First-principles data

bare Co(0001) slab, surface Co atom (bonded to 9 Co, and to I of the adsorbate; level with the adsorbate-free surface's top heavy atom; one of 3 alike) beside reacted HI (split into I (on Co) and H (on Co)), coverage 1.19 × 10¹⁴ cm⁻²
functional: r2SCAN+rVV10
remark: other products may be lower
shortest Co–Co bond length: 2.40 Å
Co-Co bond length (max): 2.54 Å
distance from surface Co to the bonded I atom of the adsorbate: 2.62 Å